First-principles data

Q: What does r²SCAN+rVV10 give for BiSc2O5 in Amm2 (spin-paired calculation)?
A: The formation energy per atom is -2.79 eV atom⁻¹.

Task: estimate the r²SCAN+rVV10 result for FeTe in C2/m.
Answer: formation energy per atom -0.06 eV atom⁻¹